DFT results

NiPtSi$_{2}$ (Pmn2$_{1}$) (+3% [010] uniaxial strain) was studied in DFT (PBE), where its average volume per atom equals 14 A^3/atom.